Calculations on PbSnCuSe3 in P21/m with r2SCAN yield a formation energy of -0.41 eV per atom.
Calculations on CuAuS in #63 with LDA (remark: doubtful: it includes the strain energy of another functional's geometry) yield a formation energy of -0.08 eV per atom.
With SevenNet-0 (machine-learned potential), we obtain for Mn3Ga in Pm-3m a formation energy of 0.03 eV per atom.
With HSE06, we obtain for Rb3NaAu2Sb2 in Pm (remark: doubtful: it includes the strain energy of another functional's geometry) a formation energy of -0.50 eV per atom.
Calculations on CoZn2Ge in P63/mmc with rMS-RPBEl (remark: doubtful: it includes the strain energy of another functional's geometry) yield a formation energy of -0.13 eV per atom.
With PET-OMat-S (machine-learned potential), we obtain for Zr2HfC2 in #156 a formation energy of -0.77 eV per atom.
Calculations on AlCu7 in P-6m2 with OFR2 (remark: doubtful: it includes the strain energy of another functional's geometry) yield a formation energy of -0.09 eV per atom.
With PBEsol, we obtain for AlAu2 in #194 a formation energy of -0.30 eV per atom. As measured, AlAu2 (γ) has a formation enthalpy of -104.7 kJ/mol.
With MS1, we obtain for tetragonal La2CoO4 in I4/mmm (remark: doubtful: it includes the strain energy of another functional's geometry) a formation energy of -2.86 eV per atom.
With PET-OMat-S (machine-learned potential), we obtain for GaMn2AgSe4 in #121 (remark: not the ground state) a formation energy of -0.44 eV per atom.
Calculations on Mg2PtAl in P63/mmc with OFR2 yield a formation energy of -0.71 eV per atom.
With r2SCAN, we obtain for Cd5Pb3S8 in #156 a formation energy of -0.65 eV per atom.
With r2SCAN, we obtain for Al3InBSb5 in #160 a formation energy of 0.01 eV per atom.
With PBEsol, we obtain for Au5Cr in #12 a formation energy of 0.05 eV per atom.
Calculations on K3Rb3H4Br2 in C2 with PET-MAD-S 1.6 (machine-learned potential) yield a formation energy of -0.84 eV per atom.
With PET-OMat-S (machine-learned potential), we obtain for RuMo4Ti in #12 a formation energy of -0.05 eV per atom.
With PBEsol, we obtain for NpAsTe in #129 a formation energy of -0.52 eV per atom.
Calculations on NbCr2InB4 in Pmmm with HSE06 yield a formation energy of -0.13 eV per atom.
With r2SCAN, we obtain for PtLuSi in #109 a formation energy of -1.22 eV per atom.
With r2SCAN, we obtain for Ag3ScGa2Se6 in I-4 a formation energy of -0.74 eV per atom.
Calculations on Pd5Co2Fe in #65 with HSE06 (remark: doubtful: it includes the strain energy of another functional's geometry) yield a formation energy of -0.32 eV per atom.
With rMS-RPBEl, we obtain for Zn2IrGe in #194 (remark: doubtful: it includes the strain energy of another functional's geometry) a formation energy of -0.26 eV per atom.
With PET-OMat-S (machine-learned potential), we obtain for PbCd4Te5 in #166 a formation energy of -0.31 eV per atom.
With HSE06, we obtain for TlMg7 in #187 a formation energy of -0.03 eV per atom.